| crystal | symmetry | case | functional | remark | result |
|---|---|---|---|---|---|
| In2Al4As3P3 | P3m1 | -1.5% biaxial strain in the (0001) plane | HSE | - | lattice strain perpendicular to the (0001) planes 0.806 % |
| tetragonal PtVTi2N | P4/mmm | under biaxial strain of -1% in the (110) plane | OFR2 | - | mean atomic volume 12.8 Å3/atom |
| trigonal MnPdCoFe3 | P3m1 | pressurized to 20 GPa | PBEsol+DMFT | - | largest paramagnetic-state d-shell local moment at long times 3.115 Bohr magnetons; instantaneous d-shell moment (maximum over sites) 3.390 Bohr magnetons |
| tetragonal GaNi2Co | P4/mmm | - | SevenNet-l3i5 (machine-learned potential) | - | lowest optical phonon frequency at Γ (imaginary shown as negative) 144.2 1/cm |
| monoclinic RuLa2LiO6 | P2_1/c | - | GGA-PBEsol | - | net magnetic moment μ 0.30 μB per atom |
| tetragonal Al2Pt2Lu | P4/nmm | - | r²SCAN | - | unit-cell edge length a 4.081 angstrom; c 10.66 angstrom; crystal density 11.58 g/cm^3; mean NN distance 2.591 angstrom; minimum first-shell distance around Al 2.422 angstrom; distance from aluminum to the furthest atom in its first coordination sphere 2.529 angstrom |
| monoclinic ordered Hf0.5Zr0.5O3 | Pm | - | AK13 | - | optical constant k at λ = 193 nm 0.357; long-wavelength index of refraction (isotropic average) 1.920 |
| cubic Pt4MgCa | F-43m | - | r2SCAN-L | - | E_form -0.75 eV/atom |
| monoclinic C14H24N2NiO15P4 | C2/c | pressurized to 1 GPa | mBEEF | - | maximum local spin moment 1.679 Bohr magnetons |
| cubic GeHfO3 | Pm-3m | pressurized to 3 GPa | MS-PBEl | doubtful | hole effective mass mh* harmonically averaged over directions 1.583 m_0 |
| trigonal NbMo2WSe8 | P3m1 | - | PBEsol+SOC | - | density of states within about 0.4 eV of the Fermi energy 0.256 states/eV per atom |
| tetragonal Rh6FeTa | P4/mmm | - | mBEEF | - | calculated band gap 0.00 eV |
| tetragonal ordered Cd0.8Zn0.2Se0.2Te0.8 | I-4m2 | - | PET-OMAD-S (machine-learned potential) | - | bulk elastic modulus 43 GPa |
| orthorhombic PtAlW2 | Pmmm | - | WC | - | density of states within about 0.2 eV of the Fermi energy 0.516 states/eV per atom; Fermi-surface average of vF 3.527 10⁵ m/s |
| cubic Ni4HfMg | F-43m | - | r²SCAN | - | mean atomic volume 13.0 Å3/atom |
| tetragonal BiMg5Ga2 | I4/mmm | - | DFT-LDA | - | density of states within about 0.2 eV of the Fermi energy 0.404 states/eV per atom |